First-principles data

Crystal & Symmetry & Method & Electrons per atom (filled shells, Ti 3d) & Band centre from the valence band top (filled shells, Ti 3d) [eV] & Electrons per atom (filled shells, Se 4p) & Band centre from the valence band top (filled shells, Se 4p) [eV] & Electrons per atom (filled shells, Br 4p) & Band centre from the valence band top (filled shells, Br 4p) [eV] \\
\hline
Ti$_{3}$SeBr$_{4}$Cl$_{3}$ & P3, no. 143 & r2SCAN+U+rVV10 & 2.5 & -2.32 & 4.6 & -1.92 & 5.4 & -3.09 \\